First-principles data

DFT-PBEsol gives the (100) face of ZrTiO₄ (zirconium titanate) in Pmn2₁ (film 7.8 angstroms in thickness) an electron affinity (EA) of 3.6 eV.
DFT (LDA) predicts that Cs2TiBrICl4 in I4mm has a lattice constant a of 7.392 Å, a unit-cell parameter c of 9.629 Å, a theoretical density of 4.180 g/cm³, a ⟨dNN⟩ of 2.655 Å and a minimum interatomic distance of 2.317 Å.
DFT-PBEsol predicts that a (110)-cut slab of MgZnO₂ (approximately 8 Å thick, {100} in cubic notation, with iron replacing the outermost zinc) has an electron work function of 2.7 eV.
DFT-PBEsol gives Fe2Sc3InS8 in R-3m a maximum site-projected spin moment of 3.273 μ_B.
DFT (LDA) predicts that a Cd-on-In substitution (site 1 of 2) in defect chalcopyrite zinc indium selenide (+0.75% equibiaxial strain parallel to (001), Cd doping level 10%) has a calculated largest Eg near the Fermi energy of 0.876 eV and a calculated E_LUMO − E_HOMO of 0.000 eV. Experimentally, undoped ZnIn2Se4 (defect chalcopyrite, I-4) has a band gap of 1.82 eV (298 K).
HSEsol gives a Sn-on-Bi substitution in a sheet of BiSbTe₃ (substitution level 1/4) a calculated E_LUMO − E_HOMO of 0.000 eV.
DFT-PBEsol predicts that B12AsP in R3m has a calculated bandgap of 2.5 eV.
PET-MAD-S 1.6 (machine-learned potential) gives the (001) face of Mo (molybdenum) in Im-3m (film 4.7 angstroms in thickness) a surface energy σ of 3.4 J/m^2. As measured, Mo (bcc, Im-3m) has a mean surface energy of 2.2 J/m².